{"compound": "CH₃OH* → CH₃O* + H* on Ru(0001) precovered with 2.9 PF₃/nm²", "system": "simulation cell of 1.02 nm² in the surface plane", "method": "r2SCAN+rVV10//rev-vdW-DF2", "remark": "the same calculation in rev-vdW-DF2 missed its lab check on clean surfaces' barriers; any barrier to entering the layer is left out", "transition-state level on the energy profile, with the gas-phase reactant as zero [eV]": -0.11}
{"compound": "reaction Mo(PhEt)2* → Mo(PhEt)* + PhEt* on Mo(110) precovered with 4.6 O per nm²", "system": "1.75 nm² cell, PhEt: ethylbenzene", "method": "optB88-vdW//rev-vdW-DF2", "remark": "the same calculation in rev-vdW-DF2 missed its lab check on clean surfaces' barriers; the path may rise further; any barrier to entering the layer is left out; only an estimate, as no saddle converged", "transition-state level on the energy profile, with the gas-phase reactant as zero [eV]": -0.94}